Compound & Symmetry & Theory & Result \\
\hline
Cr$_{2}$MgGe$_{4}$O$_{12}$ & #5 & r²SCAN+U shifted to the HSE06 gap & refractive index n$_{c}$ at 589 nm 1.84; refractive index n$_{b}$ at 589 nm 1.85; n(589 nm) for E ⊥ bc 1.86 \\
C12H14N4O4 & P-1 & r²SCAN+rVV10 shifted to the HSE06 gap & real part of the refractive index at 589 nm with the electric field 37° off the b axis 1.55; 589 nm refractive index along an indicatrix axis inclined at 51° to a 2.14; refractive index at 31° from [001] at a wavelength of 589 nm 2.64 \\
La2WO6 & Pmn21 & r²SCAN shifted to the HSE06 gap & RI at 589 nm (along a) 2.12; refractive index n$_{b}$ at 589 nm 2.11; refractive index n$_{c}$ at 589 nm 2.11 \\
ScNaAt$_{4}$ & #10 & r²SCAN shifted to the HSE06 gap with spin–orbit coupling & refractive index n$_{b}$ at 589 nm 2.48; 589 nm refractive index along an indicatrix axis inclined at 40° to a 2.57; refractive index at 41° from [001] at a wavelength of 589 nm 2.82 \\
MnCd$_{3}$Te$_{4}$ & #25 & r²SCAN+rVV10 shifted to the HSE06 gap & RI at 589 nm (along a) 3.09; refractive index n$_{b}$ at 589 nm 3.07; refractive index n$_{c}$ at 589 nm 3.08 \\
C8H12Cu2O8P2 & P21/c & r²SCAN+rVV10 shifted to the HSE06 gap & refractive index at 31° from [001] at a wavelength of 589 nm 1.68; refractive index n$_{b}$ at 589 nm 1.82; 589 nm refractive index along an indicatrix axis inclined at 28° to a 1.86 \\
FeGe2O4 & P4122 & r²SCAN+U shifted to the HSE06 gap & ordinary index n$_{o}$ at 589 nm (E ⊥ c) 2.42; refractive index n$_{c}$ at 589 nm 2.36 \\
strontium orthogermanate & #11 & r²SCAN shifted to the HSE06 gap & refractive index n$_{b}$ at 589 nm 1.74; 589 nm refractive index along an indicatrix axis inclined at 46° to a 1.76; refractive index at 27° from [001] at a wavelength of 589 nm 1.79 \\
ScY$_{3}$Rb$_{4}$S$_{8}$ & #166 & r²SCAN+rVV10 shifted to the HSE06 gap & ordinary index n$_{o}$ at 589 nm (E ⊥ c) 2.31; refractive index n$_{c}$ at 589 nm 2.20 \\
BGGS & #1 & r²SCAN shifted to the HSE06 gap & real part of the refractive index at 589 nm with the electric field 34° off the b axis 2.39; 589 nm refractive index along an indicatrix axis inclined at 29° to a 2.39; refractive index at 59° from [001] at a wavelength of 589 nm 2.45 \\
C$_{14}$H$_{18}$F$_{2}$N$_{6}$O$_{6}$ & #2 & r²SCAN+rVV10 shifted to the HSE06 gap & real part of the refractive index at 589 nm with the electric field 21° off the b axis 1.47; refractive index at 25° from [001] at a wavelength of 589 nm 1.74; 589 nm refractive index along an indicatrix axis inclined at 40° to a 1.93 \\
C$_{20}$H$_{18}$Br$_{4}$Cl$_{2}$I$_{2}$N$_{2}$O$_{2}$ & #2 & r²SCAN+rVV10 shifted to the HSE06 gap & real part of the refractive index at 589 nm with the electric field 53° off the b axis 0.19; real part of the refractive index at 589 nm with the electric field 47° off the b axis 1.95; refractive index at 31° from [001] at a wavelength of 589 nm 2.10 \\
ZnLi$_{6}$O$_{4}$ & #137 & r²SCAN shifted to the HSE06 gap & ordinary index n$_{o}$ at 589 nm (E ⊥ c) 1.71; refractive index n$_{c}$ at 589 nm 1.68 \\
RbKP3 & Fmmm & r²SCAN+rVV10 shifted to the HSE06 gap & RI at 589 nm (along a) 3.13; refractive index n$_{b}$ at 589 nm 2.25; refractive index n$_{c}$ at 589 nm 3.80 \\
cobalt metastannate & #148 & r²SCAN+U shifted to the HSE06 gap & ordinary index n$_{o}$ at 589 nm (E ⊥ c) 2.09; refractive index n$_{c}$ at 589 nm 2.04 \\
PbK$_{2}$RbCl$_{5}$ & #71 & r²SCAN shifted to the HSE06 gap with spin–orbit coupling & RI at 589 nm (along a) 1.87; refractive index n$_{b}$ at 589 nm 1.72; refractive index n$_{c}$ at 589 nm 1.75 \\
C$_{8}$H$_{18}$N$_{2}$O$_{4}$ & #2 & r²SCAN+rVV10 shifted to the HSE06 gap & real part of the refractive index at 589 nm with the electric field 14° off the b axis 1.53; 589 nm refractive index along an indicatrix axis inclined at 47° to a 1.59; 589 nm refractive index along an indicatrix axis inclined at 44° to a 1.65 \\
In$_{4}$BaSe$_{7}$ & #31 & r²SCAN+rVV10 shifted to the HSE06 gap & RI at 589 nm (along a) 3.00; refractive index n$_{b}$ at 589 nm 3.00; refractive index n$_{c}$ at 589 nm 2.71 \\
EuSrI$_{2}$F$_{2}$ & #99 & r²SCAN+rVV10 shifted to the HSE06 gap & ordinary index n$_{o}$ at 589 nm (E ⊥ c) 1.90; refractive index n$_{c}$ at 589 nm 1.84 \\
SrP3N6H & P21/c & r²SCAN shifted to the HSE06 gap & refractive index at 14° from [001] at a wavelength of 589 nm 1.93; refractive index n$_{b}$ at 589 nm 1.95; 589 nm refractive index along an indicatrix axis inclined at 26° to a 1.95 \\
KCrP2O5S2 & C2 & r²SCAN shifted to the HSE06 gap & refractive index at 35° from [001] at a wavelength of 589 nm 1.73; refractive index n$_{b}$ at 589 nm 1.75; 589 nm refractive index along an indicatrix axis inclined at 45° to a 1.87 \\
Na$_{2}$N$_{2}$O$_{3}$·H$_{2}$O & #57 & r²SCAN shifted to the HSE06 gap & RI at 589 nm (along a) 1.91; refractive index n$_{b}$ at 589 nm 1.61; refractive index n$_{c}$ at 589 nm 1.44 \\
C$_{8}$H$_{11}$FeO$_{5}$ & #11 & r²SCAN+rVV10 shifted to the HSE06 gap & 589 nm refractive index along an indicatrix axis inclined at 51° to a 1.64; refractive index at 34° from [001] at a wavelength of 589 nm 1.65; refractive index n$_{b}$ at 589 nm 1.79 \\
C$_{8}$H$_{6}$F$_{3}$IO$_{6}$S & #2 & r²SCAN+rVV10 shifted to the HSE06 gap & real part of the refractive index at 589 nm with the electric field 42° off the b axis 1.52; 589 nm refractive index along an indicatrix axis inclined at 40° to a 1.87; refractive index at 37° from [001] at a wavelength of 589 nm 1.89 \\